Calculated properties

Compound  Case  Functional  Remark  Result
substitutional O on the N site near the interface of Al₂O₃ on Al₀.₂₅Ga₀.₇₅N(0001)  3.6 Å into the Al0.25Ga0.75N from interface 1, the Ga face, (0001), of Al0.25Ga0.75N against Al2O3  HSE06  one site in one model; a metastable level; this method missed its lab check  0/-1 trap level above the Al₀.₂₅Ga₀.₇₅N valence band edge 3.53 eV
vacant N site near the interface of SiO₂ on both polar faces of Al₀.₂₅Ga₀.₇₅N  3.9 Å into the Al0.25Ga0.75N from interface 1, the metal face, (0001), of Al0.25Ga0.75N against SiO2, at a site bonded to 2 Al + 2 Ga  TASK  one site in one model; one charge is only metastable; includes a wider rearrangement of the stack; the same calculation in HSE06 missed its lab check  +2/+1 trap level above the Al₀.₂₅Ga₀.₇₅N valence band edge -0.02 eV
Ga_Si near the interface of the Si₃N₄-capped polar faces of Al₀.₂₅Ga₀.₇₅N  2.8 Å into the amorphous Si3N4 from interface 2, the N face, (000-1), of Al0.25Ga0.75N against Si3N4, at a site bonded to 4 N  r2SCAN  one site in one model; one charge is only metastable; not converged with the cell's size; the same calculation in HSE06 missed its lab check  -1/-2 trap level above the Al₀.₂₅Ga₀.₇₅N valence band edge 4.37 eV; -1/-3 trap level above the Al₀.₂₅Ga₀.₇₅N valence band edge 3.98 eV